When Co at the (20-21)[1-210] symmetric tilt boundary in hexagonal close-packed Ru (dopant on Ru site, 4.18 dopant atoms/nm²) is calculated with r²SCAN (remark: the functionals differ on the solute's moment), the magnetic moment of the Co solute is 1.65 μB.
We ran GGA-PBEsol on Co at the Σ5 (310)[001] symmetric tilt grain boundary in fcc Cu (substituting for Cu, 1.24 solute atoms per nm²) and found that its magnetic moment of the Co solute is 1.62 μB.